DFT results

Q: What does r2SCAN give for 3C-SiC (space group F-43m) doped with 3.0×10²¹ cm⁻³ In occupying 6.25% of the C sites (periodic dopants in charge state q = 0, undoped lattice parameters from r2SCAN, w/o SOC) (remark: not checked against measurements; the valence band edge is ill-defined)?
A: The calculated average minority-spin In p-level energy in the gap above the valence-band edge is 1.41 eV, the calculated minority-spin In p gap-level bottom above the VBM is 0.94 eV, the calculated E_top of the minority-spin In p gap level − E_VBM is 1.88 eV, the occupancy of the minority-spin in-gap In p level is 79 % and the In weight of the minority-spin In p gap level is 31 %.